Simulation summary

crystal & theory & remark & segregation energy from its most stable site in bulk Ru (negative if bound) [eV] \\
\hline
F diffusion along the Σ13 (31-40)[0001] symmetric tilt grain boundary in hcp Ru & r2SCAN & this method missed its lab check & -1.86 \\